DFT results

Q: What does DD-PBE0 on HSE06 geometries give for Sc on the Ga site adjacent to Cd on the Ga site in wurtzite gallium nitride (charge 0, spin 1/2, about Cs symmetry, nucleus: Ga with 4 N at 1.93 to 1.95 Å, 1.95 Å from the atom with the most spin)?
A: The e²qQ/h for ⁶⁹Ga is 14.2 MHz and the local spin population from Voronoi analysis is -0.005 electrons.